Simulation summary

- AlRh (Pm-3m), osmium impurity atoms dissolved, rich limits set by the pure elements or spontaneous vacancies, ignoring other compounds: DFT (r2SCAN) (remark: this method missed its lab check) equilibrium activation energy for diffusion by the Rh vacancy mechanism, relative to its most stable site (Rh-rich limit) 6.65 eV, equilibrium activation energy Q for diffusion via Rh vacancies in the Al-rich limit, measured from its lowest-energy site 4.86 eV